Simulation summary

compound & symmetry & system & theory & remark & result \\
\hline
cubic Ir & Fm-3m & isolated 0.67 nm thick (111) slab, slab of 3 atomic layers, ordered H adlayer (7.8 atoms/nm²) on the top surface & PBEsol on rescaled r2SCAN geometries & - & density of states at the Fermi energy per conductor atom 0.969 states/(eV atom) \\
gas-phase reaction WOF4(AsH3) → WOF4 + AsH3 & - & - & PBE0-D3(BJ) & - & r(W-As), leaving ligand, reactant geometry 3.076 Å; total WMBO to the leaving ligand 0.19; relaxed bond stiffness (inverse compliance) of the bond being cleaved 27 N/m; total Bader charge of the departing ligand in the reactant complex 0.11 e; unrelaxed electronic dissociation energy 51 kJ mol⁻¹ \\
GaAs (F-43m) with Ge on 6.25% of the Ga sites (1.4×10²¹ cm⁻³) & - & periodic array of neutral dopants, at the undoped r2SCAN lattice, no spin-orbit coupling & DFT-r2SCAN & not checked against measurements & change in VBM energy due to doping, with the host atom cores as reference -0.068 eV; fraction of spectral weight preserved at the valence band edge 99 %; atom-projected weight of Ge at the valence band edge E$_V$ 1.1 %; shift of the conduction band minimum on doping, referenced to the host atomic cores -0.254 eV; remaining spectral weight at the bottom of the conduction band 88 %; atom-projected weight of Ge at the conduction band edge E$_C$ 8.2 % \\
the gas-phase ion-pair formation e⁻ + ZrCl2(NH2)2 → ZrCl(NH2)2⁺ + Cl⁻ + e⁻ & - & - & r2SCAN-D4//ωB97X-D3(BJ) & not checked against measurements & 0 K thermochemical limit for the reaction 7.93 eV \\
bare W(110) versus amorphous Si3N4 with 4.3 NH2 and 4.3 NH per nm² & - & initial uptake of bis(tert-butylimido)bis(dimethylamido)molybdenum after the inhibitor bis(dimethylamino)dimethylsilane (100 Pa; a full layer wherever it stays), precursor at 10 Pa & transition-state theory on r2SCAN+rVV10 (no better than guessing on published processes) & this method missed its lab check on sticking probabilities; first steps on ideal surfaces, not a film's selectivity; one patch of a glass that a learned potential made; the slab has a lower form; this approach missed its lab check on selectivity; uptake on W(110) is rough & orders of magnitude by which uptake on W(110) is faster than on Si$_3$N$_4$ at 150 °C -34.2; orders of magnitude by which uptake on W(110) is faster than on Si$_3$N$_4$ at 250 °C -28.0; orders of magnitude by which uptake on W(110) is faster than on Si$_3$N$_4$ at 350 °C -23.7 \\
a-Al$_2$O$_3$ slab with 7.2 surface OH per nm² & - & reaction O-[C3H9Si]* + Mo(MeCp)(CO)2(NO) → O-Mo(CO)2(NO)* + [C3H9Si]MeCp (Mo(MeCp)(CO)2(NO) = dicarbonyl(methylcyclopentadienyl)(nitrosyl)molybdenum) at a full inhibitor layer of (dimethylamino)trimethylsilane (bound by SiMe3(NMe2) + H* → SiC3H9* + C2H7N; 2.7 per nm²), less one molecule per cell,, lateral cell area: 1.11 nm² & HSE06-D3(BJ)//r2SCAN+rVV10 & not checked against measurements; one patch of a glass that a learned potential made; the slab has a lower form & transition-state energy relative to the separated reactants 2.36 eV; transition-state energy relative to the adsorbed state 3.28 eV; ΔE$_{rxn}$ (separated reactants → adsorbed products) 1.39 eV; reaction energy between isolated reactants and isolated products 1.89 eV \\
breakup of surface-bound CHCHC into surface-bound CHCC and H fragments on (021)-oriented, Si-terminated C49 TiSi$_2$ (crystal axes chosen so that a < c < b) & - & - & harmonic transition-state theory on optB88-vdW//rev-vdW-DF2 & the same calculation in rev-vdW-DF2 missed its lab check on barriers; a much lower path may exist & log10 of the forward rate constant in s⁻¹ at 200 °C -2.0; log10 of the forward rate constant in s⁻¹ at 300 °C 0.7; log10 of the forward rate constant in s⁻¹ at 400 °C 2.6; 300 °C reverse rate constant per site at unit coverages, log10(k/s⁻¹) 2.9 \\
low-density a-InGaZnO$_4$ (ρ = 5.24 g/cm³) & - & O atom (bonded to 2 Ga and 1 Zn at 1.87 to 1.99 Å), quenched sample no. 2, free of defects & r2SCAN with semicore states & such values missed their lab check; a learned potential made the glass; the sign means little, as η is near 1 & ¹⁷O quadrupolar coupling constant C_Q 4.03 MHz \\
amorphous In-Ga mixed oxide with a molar In-to-Ga ratio of 1:2 & - & O atom (bonded to 2 In and 1 Ga; 2.41 Å from the defect) at interstitial H (charge -1; as a hydroxyl; nearest metals Ga at 2.4 Å, In at 2.5 Å, In at 2.8 Å, Ga at 2.9 Å and Ga at 3.0 Å) & LAK on r2SCAN geometries & such values missed their lab check; a learned potential made the glass; it may ionize in a larger cell; metals trap two of the electrons, and in HSE06 such forms are almost never as stable as charge +1 & ¹⁷O quadrupolar coupling constant C_Q 4.85 MHz \\
gaseous Ni(MeCp) & - & name: (methylcyclopentadienyl)nickel & CCSD(T)//ωB97X-D3(BJ) & not checked against measurements; a ground state's spin is unsure & adiabatic electron affinity (AEA) 0.74 eV; anion VDE 0.93 eV \\
the gas-phase dissociation Mo(iPr)F5⁺ (in loosely held pieces) → MoF5 + iPr⁺ & - & - & ωB97M-V//ωB97X-D3(BJ) & not checked against measurements; DFT may falsely share the charge between the ion's pieces & dissociation energy at 0 K 0.51 eV \\
polar orthorhombic (Pca21) Hf0.5Zr0.5O2 with Sc on 12.5% of the cation sites and compensating vacancies on 3.12% of the O sites & - & stress-free, one quasi-random Hf14Zr14Sc4O62 cell, uniform polarization reversal with oxygen crossing the cation planes, through Pbcm & DFT-PBEsol & the same calculation in r2SCAN+rVV10 missed its lab check; real films switch at far lower fields & ideal coercive field from the steepest point of the switching energy profile, forward 18.9 MV/cm; intrinsic coercive field from the maximum slope of the switching path, backward 19.6 MV/cm \\
a-SiO$_2$ slab with 4.1 surface OH per nm² & - & reaction [C6H4N3]* + Mo(CO)6 → [C6H4N3]Mo(CO)5* + CO at a full inhibitor layer of benzotriazole (bound by benzotriazole + OH* → C6H4N3* + H2O; 2.1 per nm²), lateral cell area: 1.45 nm² & HSE06-D3(BJ)//r2SCAN+rVV10 & not checked against measurements; an unconfirmed saddle; one patch of a glass that a learned potential made; the slab has a lower form & transition-state energy relative to the separated reactants 0.81 eV; transition-state energy relative to the adsorbed state 1.59 eV \\
wurtzite GaN & P63mc & P on N's site next to interstitial Ga, charge +1, atom: P with 5 Ga at 2.24 to 2.32 Å, part of the defect & DFT-r2SCAN & - & ground-state Bader charge of P -1.11 e \\
the transition state of the gas-phase protolysis SiH2I2 + N2H4 → SiHI2NHNH2 + H2 & - & singlet path & ωB97X-D3(BJ) & - & unsigned imaginary frequency ν$_i$ 1540 cm^-1; d(Si–H) of the additional bond between the reactants 1.90 Å; Mayer bond order (MBO) of the additional Si–H bond linking the reactants 0.19; net Hirshfeld charge on the first reactant moiety -0.15 e \\
the gas-phase dissociative ionization e⁻ + FeOBr → FeO + Br⁺ + 2 e⁻ & - & - & CCSD(T)//ωB97X-D3(BJ) & not checked against measurements; some of this molecule's thresholds have a large triples correction & 0 K thermochemical limit for the reaction 15.28 eV \\
bare (111) surface of Cu$_2$O & - & ordered monolayer of the thiol C10H5F17S (R-SH → RS* + H*, R = 1H,1H,2H,2H-perfluorodecyl, H* on a surface anion), molecular coverage 2.15 nm⁻², 2 per periodic cell & BEEF-vdW on rev-vdW-DF2 geometries & not checked against measurements; a non-stoichiometric surface may be more stable; includes a rearrangement of the surface & ΔE$_{rxn}$ per molecule (vs uncoated surface + gas, negative if favourable) -2.40 eV \\
pair of neutral Na and Rh atoms in vacuum & - & for the lowest-energy unrestricted determinant found & scalar-relativistic r2SCAN & - & excess of α over β electrons at an interatomic distance of 0.2 Å 2; excess of α over β electrons at an interatomic distance of 0.25 Å 2; excess of α over β electrons at an interatomic distance of 0.3 Å 0.00; excess of α over β electrons at an interatomic distance of 0.35 Å 0.00; excess of α over β electrons at an interatomic distance of 0.4 Å 0.00; excess of α over β electrons at an interatomic distance of 0.45 Å 0.00 \\
Si$_{52}$N$_{56}$H$_{16}$ model of Si-rich a-SiN:H with 13% hydrogen content & - & reaction Si-H + HF → Si-F + H2 of one molecule with one Si-H bond, averaged over 3 representative bonds & PBE0-D3(BJ) on r2SCAN+rVV10 geometries & the same calculation in r2SCAN+rVV10 missed its lab check on reaction energies; the glass is a bond-switching model & E(reacted glass) + E(gas-phase by-product) − E(pristine glass) − E(gas-phase reactant) -1.21 eV \\
monoclinic HfO2 & P21/c & Li on Hf's site, charge -2, spin 1/2, about C1 symmetry, nucleus: O with 1 Li at 1.93 Å and 2 Hf at 1.95 to 2.02 Å, 2.81 Å from the atom with the most spin & r2SCAN on HSE06 geometries & this charge is never the stable one; in a test radical the isotropic part was over 25% off the all-electron value & ¹⁷O isotropic hyperfine coupling constant -7.48 MHz; oxygen-17 anisotropic hyperfine constant b, defined by A∥ = a + 2b -4.94 MHz \\
a-InGaZnO (In:Ga:Zn = 1:1:2) & - & In atom (bonded to 4 O; to 5 O without the defect; 3.23 Å from the defect) at interstitial H (charge +1; as a hydroxyl; nearest metals Zn at 2.3 Å, Ga at 2.4 Å, Ga at 2.7 Å, Zn at 2.9 Å and Zn at 3.1 Å) & DFT-r2SCAN & such values missed their lab check, which had only other elements; a learned potential made the glass; includes a lasting rearrangement of the glass & ¹¹⁵In nuclear quadrupole coupling constant (C_Q) 196 MHz; EFG asymmetry parameter η 0.69 \\
pair of neutral Li and B atoms in vacuum & - & lowest-energy electronic solution found, vs. two non-interacting atoms & scalar-relativistic MP2 & not checked against measurements & E$_{int}$ at R = 0.05 Å 3294.6 eV; E$_{int}$ at R = 0.07 Å 2136.7 eV; E$_{int}$ at R = 0.1 Å 1314.3 eV; E$_{int}$ at R = 0.125 Å 954.9 eV; E$_{int}$ at R = 0.15 Å 727.4 eV; E$_{int}$ at R = 0.2 Å 458.6 eV \\
gas-phase reaction BiH2(NHMe) → BiH + MeNH2 & - & - & transition-state theory on ωB97M(2)//PBE0-D3(BJ) & not checked against measurements; the products need a change of spin & log10(k∞/s⁻¹) at 200 °C -3.3; log10(k∞/s⁻¹) at 300 °C -0.4; log10(k∞/s⁻¹) at 400 °C 1.7 \\
amorphous Ta$_2$O$_5$ surface with OH at an areal density of 4.7 nm⁻² & - & C atom (in C6H18N3Ti; bonded to 3 H and N; one of 6 alike) of the adsorbed product of the step O-H* + Ti(NMe2)4 → O-Ti(NMe2)3* + HNMe2, surface coverage 0.79 nm⁻² & r2SCAN+rVV10 & one small patch, and a learned potential made the glass; the surface is metastable, as it has a lower form; the product may have lower forms & minimum C–H bond length 1.09 Å; C-H bond length (max) 1.10 Å; r(C-N) 1.45 Å; height h above the top non-H atom of the adsorbate-free slab 1.7 Å \\
free-standing rutile (P42/mnm) TiO$_2$(100) slab with 6 cation layers & - & 2×2 lateral supercell (A = 54 Å²), top and bottom surfaces each carrying 1 NH$_3$ & LDA on r2SCAN+rVV10 geometries & not checked against measurements & surface energy per unit area (mean of both faces, relative to the crystal and free NH3 at 0 K) 0.58 J/m^2; adsorption energy per NH$_3$ relative to the bare film (negative if favorable) -1.655 eV \\
dissociation of adsorbed AlH$_2$(N(CH$_3$)$_3$) into adsorbed AlH$_2$ and adsorbed N(CH$_3$)$_3$ on Ru(0001) & - & - & RPBE//rev-vdW-DF2 & - & forward activation barrier from the adsorbed reactant 1.24 eV \\
gaseous RuOCl4⁻ & - & doublet, anion of: tetrachlorooxoruthenium & ωB97X-D3(BJ) & - & Ru–O separation 1.637 Å; shortest Ru–Cl bond length (central atom to ligand) 2.236 Å; longest centre–ligand distance r$_{max}$(Ru–Cl) 2.346 Å; smallest angle between two Ru–Cl bonds at the same Ru atom 88 deg; largest chlorine–ruthenium–chlorine bond angle 171 deg; smallest Cl–Ru–O bond angle 95 deg \\
polar orthorhombic (Pca21) ZrO$_2$ with Gd on 12.5% of the cation sites and compensating vacancies on 3.12% of the O sites & - & stress-free, one Zr$_{28}$Gd$_4$O$_{62}$ SQS, monodomain, 1 = long axis, 3 = polarization direction with fluorite as the nonpolar reference & DFT-PBEsol & not checked against measurements; a more distorted form of the stress-free polar phase is lower & piezoelectric charge constant d33 -2.4 pm/V; piezoelectric charge constant d31 1.6 pm/V; piezoelectric charge constant d32 -2.8 pm/V; piezoelectric charge constant d15 0.5 pm/V; piezoelectric charge constant d24 13.3 pm/V; clamped-film piezoelectric coefficient d33,f along c -2.86 pm/V \\
Al3Zr & Pm-3m & interstitial C & r2SCAN + defect scattering theory & not checked against measurements & Δρ$_0$/c in the dilute limit 10.4 μΩ cm per at.% \\
an isolated pair of neutral Co and Re atoms & - & lowest electronic state found & scalar-relativistic r2SCAN & - & highest occupied orbital eigenvalue ε$_H$ at 0.7 Å -5.01 eV; highest occupied orbital eigenvalue ε$_H$ at 0.8 Å -4.72 eV; highest occupied orbital eigenvalue ε$_H$ at 0.9 Å -4.61 eV; highest occupied orbital eigenvalue ε$_H$ at 1 Å -4.51 eV; highest occupied orbital eigenvalue ε$_H$ at 1.1 Å -4.34 eV; highest occupied orbital eigenvalue ε$_H$ at 1.2 Å -3.91 eV \\
amorphous Si$_3$N$_4$ with 4.3×10¹⁴ cm⁻² NH$_2$ and 4.3×10¹⁴ cm⁻² NH & - & reaction [C5H7O2]* + Mo(cht)(CO)3 → [C5H7O2]Mo(cht)(CO)2* + CO (Mo(cht)(CO)3 = tricarbonyl(cycloheptatriene)molybdenum) at a full inhibitor layer of acetylacetone (enol) (bound by Hacac + NH2* → C5H7O2* + NH3; 3.4 per nm²), less one molecule per cell,, 1.16 nm² periodic slab, gas held at 10 Pa & transition-state theory on rev-vdW-DF2//r2SCAN+rVV10 & not checked against measurements; an unconfirmed saddle; its edge-sharing tetrahedra may be unusually reactive; one patch of a glass that a learned potential made; the slab has a lower form; with estimated vibrations & log10(r$_{net}$ / s⁻¹) per site at 150 °C, competing reactions neglected -11.2; log10(r$_{net}$ / s⁻¹) per site at 250 °C, competing reactions neglected -9.2; log10(r$_{net}$ / s⁻¹) per site at 350 °C, competing reactions neglected -7.8 \\
monoclinic Ga$_2$O$_3$ & - & $\mathrm{C_{O}}$-$\mathrm{C_{O}}$, charge -2, at a 3-fold site of O, Ci but nearly C2h symmetry, local vibrational mode: the 3rd highest of 3, shared by the defect's C and C & RPBE at r2SCAN's lattice & its lab check passed, but had no case like this; may lie within the host's longitudinal optical band & harmonic wavenumber 814 cm^-1 \\